Simulation summary

When one impact of a neutral 25 eV Ar atom on Cl/Si(100) at a coverage of 10.2 atoms/nm² (starting from the clean p(2×2) buckled-dimer surface) (incident along the normal, on a line that passes 1.95 Å from Cl 1.1 Å below the top and 1.75 Å from Si 4.3 Å below the top, slab at 0 K) is calculated with RPBE on r²SCAN geometries (remark: not checked against measurements; a longer run might end differently; one trajectory, not a mean), the lasting energy change (of the relaxed slab and whatever left it, at rest, over the untouched slab and the free projectile) is 0.98 eV.
We ran r²SCAN+rVV10 on bis(ethylbenzene)molybdenum adsorbed on a full inhibitor layer of ethanol (bound by EtOH → C2H5O* + ½ H2; 5.9 per nm²) on bare Mo(110) (1.54 nm² cell) and found that its shortest distance from the molecule's C to an inhibitor's H is 2.66 Å, its height of the precursor's Mo above the undisturbed layer's top heavy atom is 4.2 Å and its net Bader charge of the adsorbed molecule is 0.01 e.
When the gas-phase ion-pair formation e⁻ + Rh(MeCp)(cod) → Rh(cod)⁺ + MeCp⁻ + e⁻ (cod: 1,5-cyclooctadiene) is calculated with B2GP-PLYP-D3(BJ)//ωB97X-D3(BJ) (remark: not checked against measurements), the thermochemical threshold energy at 0 K is 8.60 eV.
We ran r²SCAN + harmonic transition-state theory on near-interface Si dangling bond (back bonds: 2 Si, 1 O) in a HfO2/SiO2/Si(001) stack (0.5 Å into the Si from interface 4, the lower (001) face of Si against SiO2, total charge 0, reaction: among the atoms of Si-H + HF, a step that breaks Si-H, O-H and Hf-F and forms Si-F, Hf-H and H-H) (remark: one path at one site in one model; a more direct path may be much lower; the start differs between HSE06 and r2SCAN; only H's modes are counted; no tunnelling; not checked against measurements) and found that its kinetic isotope effect on the forward rate, hydrogen over deuterium (at 125 °C) is 3.3 and its kinetic isotope effect on the forward rate, hydrogen over deuterium (at 400 °C) is 2.2.
When aqueous-phase [Zn(HPO4)(H2O)5] (octahedral, singlet, ligand bound by 1 phosphoryl O, protonated at phosphoryl O; ligand, in any protonation state: phosphate) is calculated with B3LYP-D4/C-PCM with no outer waters, the bond length from Zn to the ligand's phosphoryl O is 2.022 Å, the shortest bond length from Zn to water is 2.153 Å and the longest bond length from Zn to water is 2.169 Å.
We ran PBEsol on the band of the antisymmetric C-H stretch of CH3 bonded to C (2 modes per cell) at the reacting site after the step O-H* + Si(nPr)(OMe)3 → O-Si(nPr)(OMe)2* + MeOH on a-SiO2 with 4.1 surface OH sites per nm² (slab model with a cell area of 1.5 nm²) (remark: not checked against measurements; one small patch, and a learned potential made the glass; the product may have lower forms) and found that its infrared intensity (per cell, field normal to the surface) is 6.3 km/mol.
We ran r²SCAN+rVV10 on a 3-atom In cluster on bare NiSi(010), in the setting Pnma, whose b is the shortest axis (lowest-energy structure found, unreacted with the surface) (remark: this method missed its lab check; the thin slab distorts; the surface is metastable, as it has a lower form) and found that its binding energy per atom against isolated adatoms (positive if bound) is -0.08 eV, its energy to detach one atom as an isolated adatom is -0.10 eV and its binding energy per atom against free atoms (positive if bound) is 3.39 eV.
When an inhibitor layer of 1-hexyne (bound by BuCCH → C6H9* + ½ H2) on clean (0001) surface of ruthenium (1.57 nm² periodic slab model) is calculated with r²SCAN+rVV10 (remark: this method missed its lab check on layers' densities and losses), the reaction energy per added molecule (from 0 to 0.6 per nm²) is -3.19 eV, the reaction energy per added molecule (from 0.6 to 1.3 per nm²) is -3.17 eV, the reaction energy per added molecule (from 1.3 to 1.9 per nm²) is -3.15 eV, the reaction energy per added molecule (from 1.9 to 2.5 per nm²) is -3.02 eV, the reaction energy per added molecule (from 2.5 to 3.8 per nm²) is -2.45 eV and the reaction energy per added molecule (from 3.8 to 4.4 per nm²) is -2.67 eV.
We ran r²SCAN on an O atom (bonded to 2 In and 1 Ga; 3.52 Å from the defect) at interstitial H (charge +1; as a hydroxyl; nearest metals Zn at 2.4 Å, Ga at 2.4 Å, In at 2.4 Å, Ga at 2.8 Å and In at 2.8 Å) in amorphous phase of In-Ga-Zn-O with 1:2:1 cation stoichiometry (remark: not checked against measurements; a learned potential made the glass; without the cell's charged background, about 0.2 eV higher per unit of positive charge; with the core hole its sign may differ) and found that its initial-state O 1s binding-energy shift (relative to its element's mean in the defect-free film) is -0.29 eV and its initial-state O 1s binding-energy shift (relative to the same atom without the defect) is 0.10 eV.
When GaAs (F-43m) (uniaxial tension along [111] superimposed on a constant hydrostatic tensile stress of 2 GPa, other stress components relaxed, stress and strain relative to the hydrostatic state) is calculated with r²SCAN, the stiffness of the softest long-wavelength acoustic wave (at 12.5% tensile strain) is 18.8 GPa.
We ran detailed balance with unit sticking on r²SCAN+rVV10//rev-vdW-DF2 on N2 on Co/Si-terminated CoSi2(110) (remark: the same calculation in rev-vdW-DF2 missed its lab check on binding energies) and found that its log10 of the desorption rate constant in s⁻¹ (200 °C) is 8.5, its log10 of the desorption rate constant in s⁻¹ (300 °C) is 9.7 and its log10 of the desorption rate constant in s⁻¹ (400 °C) is 10.5.
We ran scalar-relativistic Hartree-Fock on a single gas-phase pair of neutral Hf and Os atoms (ΔE = E_pair − ΣE_atom, lowest electronic state identified) (remark: not checked against measurements; lacks spin-orbit coupling, which matters here) and found that its interaction energy (1.8 Å apart) is 3.974 eV and its interaction energy (2 Å apart) is 1.138 eV.
When an O atom (bonded to 1 Si at 1.66 Å and 2 Mo at 2.11 to 2.29 Å; 1.7 Å into the amorphous SiO2 from the electrode's outer plane) in a stack of amorphous SiO2 between Mo(110) electrodes with 1.8 more O per nm² is calculated with r²SCAN ΔSCF (remark: atoms' shifts narrowly missed their lab check; one small model of the interface; the stack has a lower, rebuilt form; the oxide's binding energies are probably too high), the core-level O 1s binding energy (from the Fermi level, calibrated to one measured line) is 530.47 eV.
We ran r²SCAN on HSE06 geometries on a nearest-neighbor O(i)–C(Al) pair in alpha-Al2O3 (charge +2, spin 1/2, about C1 symmetry, nucleus: O with 4 Al at 1.84 to 2.10 Å, 2.27 Å from the atom with the most spin) (remark: in a test radical the isotropic part was over 25% off the all-electron value) and found that its isotropic ¹⁷O hyperfine coupling a is -28.1 MHz and its axial ¹⁷O hyperfine coupling b (A∥ = a + 2b) is -16.8 MHz.
We ran ωB97M-V//ωB97X-D3(BJ) on the gas-phase dissociation MoCp2Me⁻ → MoCp2⁻ + CH3 (remark: not checked against measurements) and found that its dissociation energy at 0 K is 1.99 eV.
We ran r²SCAN + Boltzmann transport with a constant relaxation time on NbRhP (Pnma) (r2SCAN structure, axes b < a < c) (remark: this method missed its lab check on Hall coefficients for a constant mean free path; a component's sign depends on the scattering that is assumed) and found that its ordinary weak-field Hall coefficient at 295 K (negative if electron-like) (field along a) is -0.006 ×10⁻¹⁰ m³/C, its ordinary weak-field Hall coefficient at 295 K (negative if electron-like) (field along b) is -3.89 ×10⁻¹⁰ m³/C, its ordinary weak-field Hall coefficient at 295 K (negative if electron-like) (field along c) is 0.600 ×10⁻¹⁰ m³/C and its ordinary weak-field Hall coefficient at 295 K (negative if electron-like) (averaged over directions) is -1.10 ×10⁻¹⁰ m³/C.
We ran r²SCAN-D4/SMD//B3LYP-D4 on aqueous-phase Si–C scission by OH⁻ in the SiF3-CH2SiH3 cluster model of SiC or SiCO (3 additional explicit H₂O, etchant at 1 mol L⁻¹, associative reaction path) (remark: this method missed its lab check) and found that its Gibbs energy barrier at 25 °C (largest rise from the reactants or any minimum reached first) is 121.4 kJ/mol and its log10 of the Eyring rate per bond in s⁻¹ (25 °C, 1 mol/L of etchant) is -8.5.
We ran r²SCAN on a Zn atom (bonded to 4 O; 3.87 Å from the defect) at an O vacancy holding two H (charge 0; as two H on metals; the missing O was bonded to 1 Ga and 3 Zn; nearest metals Ga at 1.9 Å, Zn at 2.0 Å, Zn at 2.0 Å, Zn at 2.3 Å and Ga at 3.4 Å) in amorphous phase of In-Ga-Zn-O with 1:3:6 cation stoichiometry (remark: such values missed their lab check; a learned potential made the glass) and found that its quadrupole coupling C_Q of ⁶⁷Zn is 19.4 MHz and its field-gradient asymmetry η is 0.35.
We ran r²SCAN+rVV10 on polar orthorhombic (Pca21) ZrO2 with Ce on 6.25% of the cation sites (clamped to the polar phase's (001) plane at -3% biaxial strain, in its own lowest orientation, one quasi-random Zr30Ce2O64 cell) and found that its volume per cation site is 33.85 Å³ and its mean in-plane stress (positive if tensile) is -4.9 GPa.
We ran LAK on r²SCAN geometries on an H atom (nearest O at 0.974 and 2.12 Å; its O has Zn at 2.06 Å (which has 4 O), Zn at 2.08 Å (5 O), In at 2.23 Å (7 O)) at an O vacancy holding two H (charge +1; as one H on metal and a hydroxyl; the missing O was bonded to 1 In and 2 Ga; nearest metals Ga at 2.0 Å, Ga at 2.2 Å, In at 2.3 Å, Zn at 2.9 Å and Zn at 3.0 Å) in InGaZnO4 with an amorphous structure (remark: a learned potential made the glass; it may ionize in a larger cell; this form is never the stable one in HSE06) and found that its net s spin on the atom (in its PAW sphere) is -0.003 electrons.
We ran rev-vdW-DF2 on CCHN on Al/Ni-terminated NiAl(110) and found that its shortest bond from adsorbate C to surface Ni is 1.91 Å, its shortest bond from adsorbate C to surface Al is 1.97 Å, its shortest bond from adsorbate N to surface Al is 1.93 Å, its shortest bond from adsorbate N to surface Ni is 2.03 Å, its C-C bond length within the adsorbate is 1.42 Å and its C-H bond length within the adsorbate is 1.10 Å.
When a Zn atom (neighbours O at 1.93, 1.96 and 2.05 Å; nearest metal Ga at 2.48 Å; 2.25 Å from the defect) at an O vacancy (charge +1; the missing O was bonded to 1 In, 1 Ga and 2 Zn; nearest metals Ga at 1.9 Å, Zn at 2.2 Å, Zn at 2.2 Å, In at 2.4 Å and In at 3.5 Å) in amorphous phase of In-Ga-Zn-O with 3:2:1 cation stoichiometry is calculated with LAK on r²SCAN geometries (remark: not checked against measurements; a learned potential made the glass; it may ionize in a larger cell; the isotropic part lacks core polarization; this form is never the stable one in HSE06), the isotropic ⁶⁷Zn hyperfine coupling is 325 MHz, the principal ⁶⁷Zn hyperfine value (smallest in size) is 310 MHz, the principal ⁶⁷Zn hyperfine value (middle in size) is 313 MHz and the principal ⁶⁷Zn hyperfine value (largest in size) is 353 MHz.
We ran RPBE//rev-vdW-DF2 on TiCpCl2 adsorbed on Al-terminated γ-TiAl(110) (remark: the same calculation in rev-vdW-DF2 missed its lab check; may include the slab's own magnetism) and found that its formation energy (against Ti(s), CH4(g), HCl(g) and H2(g)) is 2.55 eV.
We ran transition-state theory on r²SCAN+rVV10 on the reaction N-SiH2(NEt2)* + NH3 → N-SiH2(NH2)* + HNEt2 (co-reactant's ligand exchange; following N-H* + SiH2(NEt2)2 → N-SiH2(NEt2)* + HNEt2; the grafted Si is bonded to one NH of the surface) on β-Si3N4(0001) terminated with 6.0 NH2 and 6.0 NH groups per nm² (1.50 nm² simulation cell) (remark: this method missed its lab check on barriers) and found that its log10 of the rate of crossing the barrier in s⁻¹ (from the gas at 1 Torr, per free site, 100 °C) is -12.8, its log10 of the rate of crossing the barrier in s⁻¹ (from the gas at 1 Torr, per free site, 200 °C) is -9.7, its log10 of the rate of crossing the barrier in s⁻¹ (from the gas at 1 Torr, per free site, 300 °C) is -7.7, its log10 of the rate of crossing the barrier in s⁻¹ (from the gas at 1 Torr, per free site, 400 °C) is -6.3, its log10 of the rate constant of crossing the barrier in s⁻¹ (from the adsorbed state, 100 °C) is -5.7 and its log10 of the rate constant of crossing the barrier in s⁻¹ (from the adsorbed state, 200 °C) is -2.0.